Computed values

| Compound | Space group | System | Functional | Remark | Electron effective mass m* [m_e] |
|---|---|---|---|---|---|
| GaCaAsO | P63mc, hexagonal | +1.5% shear strain between [0001] and [1-100] | GGA-PBEsol | doubtful | 0.13 |